1. monoclinic Na2MnSnTe4 (No. 8): GGA-PBE theoretical E_gap 0.00 eV
2. trigonal Sb3Al3PAs5 (No. 156): GGA-PBE formation energy from the elements -0.06 eV/atom
3. monoclinic Co3NiCu2 (No. 8), +1% uniaxial deformation along [010]: GGA-PBE lattice parameter a 13.15 Å, length of lattice vector b 2.529 Å, unit-cell parameter c 4.328 Å, ρ 8.882 g/cm³, average nearest-neighbour interatomic distance 2.449 Å, minimum first-shell distance around Co 2.403 Å
4. trigonal Ga4N3P (No. 156), -1.5% (10-10) biaxial strain: GGA-PBE average DOS within approximately ±0.2 eV of the Fermi level 0.053 states/eV per atom, elastic strain energy 5.573 meV per atom, mean in-plane stress σ∥ (positive = tensile) -4.222 GPa